As measured, In0.8Ga0.2P (alloy, F-43m) has a band gap of 1.54 eV (single crystal, 300 K, direct, absorption). Calculations on ordered In₀.₈Ga₀.₂P (space group I4̄, tetragonal) with HSE06 yield a calculated band gap Eg of 1.61 eV.